Simulation summary

Q: What does r2SCAN give for a random alloy of Lu1.5La0.5O3 (#206)?
A: The E_form is -3.78 eV per atom.

Q: What does r²SCAN+rVV10 with HSE06 band edges give for the Mn_{Cu} defect in Ag1 Cd1 Cu1 Si1 Te4 (#82) (remark: further charges may be stable)?
A: The number of singly occupied orbitals in the +1 charge state is 5.

Task: estimate the r²SCAN+rVV10 result for B2 Ba1 S4(0001) (#167) (top layer Ba, then 3 S, from the bulk band edges).
Answer: EA 3.96 eV

Q: What does RPA+ on r²SCAN's orbitals give for Br migration by the interstitial mechanism in GaP (zinc-blende, charge -1) (remark: The lowest form's or the saddle's largest moves, in the smaller cell and then in HSE06, add up to over 0.8 Å, so HSE06's value is less sure; not checked against measurements)?
A: The three-dimensional diffusion barrier is 1.18 eV.

Task: estimate the r2SCAN result for a (01-1) slab of AgTiF6 (silver titanium fluoride) (#2) (top layer F, then 2 F).
Answer: site-projected magnetic moment of the outermost Ag atoms 0.60 μB

Q: What does HSE06 give for a S_{O}-S_{O} pair in wurtzite ZnO (#186)?
A: The (2+/0) thermodynamic transition level above the valence band edge is 0.57 eV and the (2+/0) thermodynamic transition level below the conduction band edge is 1.96 eV.

Task: estimate the r²SCAN+rVV10 with HSE06 band edges result for the F_{O} defect in orthorhombic V2O5 (#59) (site 4e at 0.25 0.1 0.49, in the growth that favours it most).
Answer: formation energy (EF = Eg/2) -0.39 eV

Q: What does r²SCAN+rVV10 give for a (010) slab of SrLaBi2S6 (strontium lanthanum bismuth sulfide) (#14) (top layer S, then S (out of BiS), Bi (out of BiS) and S)?
A: The surface energy is 0.74 J m⁻².

Task: estimate the HSE06 result for the Ni_{Mg} defect in cubic Mg3P2.
Answer: (+/0) thermodynamic transition level above the valence band edge 0.13 eV, (+/0) thermodynamic transition level below the conduction band edge 2.11 eV, (0/−) thermodynamic transition level above the valence band edge 1.58 eV and (0/−) thermodynamic transition level below the conduction band edge 0.66 eV

Q: What does r²SCAN with HSE06 band edges give for the P_{i} defect in Ge1 Mg1 P2 (#122)?
A: The zero-phonon energy for hole capture at a centre of charge -1 is 1.13 eV, the relaxation energy E_rel (hole capture, initial charge -1) is 0.25 eV, the average phonon energy for hole capture in charge state -1 is 30 meV, the lower-bound estimate of the Huang–Rhys parameter S for hole trapping in charge state -1 is 8.2, the classical hole capture barrier from the configuration coordinate diagram (initial charge -1) is 0.77 eV and the free-to-bound emission peak (radiative hole capture, initial q = -1) is 0.88 eV.

Q: What does DD-RSH-CAM give for the v_{Se} defect in 1T-SnSe2 (remark: further charges may be stable)?
A: The (2+/0) thermodynamic transition level above the valence band edge is 0.99 eV and the (2+/0) thermodynamic transition level below the conduction band edge is 0.46 eV.

Task: estimate the r2SCAN result for a v_{Ge}-Sb_{Ge} pair in rutile GeO2 (remark: the host may rearrange around Sb_Ge–v_Ge(+3); a lower state of Sb_Ge–v_Ge(+3) may be missing; the host may rearrange around Sb_Ge–v_Ge(+1)).
Answer: (3+/+) thermodynamic transition level above the valence band edge -0.40 eV